Simulation summary

r2SCAN meta-GGA gives the neutral Sn self-interstitial in triclinic Sn₂Si₄CGe₅ (space group P1, triclinic) (calculated in a cell of 24 atoms) a computed HOMO-LUMO energy gap ΔE_HL of 0.169 eV.

DFT (PBEsol) predicts that triclinic InGaAl₂Se₆ (space group P1, triclinic) has a mean nearest-neighbour (NN) distance of indium for a coordination number of 4 of 2.603 Å.